{"compound": "Cu3TiTa3O11", "space_group": "C2", "method": "r2SCAN+U", "compression modulus [GPa]": 204}
{"compound": "Sc3ON", "space_group": "No. 70", "method": "r2SCAN", "compression modulus [GPa]": 138}
{"compound": "AlCrP2O2N4", "space_group": "No. 2", "method": "r2SCAN", "compression modulus [GPa]": 244}
{"compound": "FeNi2Cu", "space_group": "P4/mmm", "method": "r2SCAN", "compression modulus [GPa]": 195}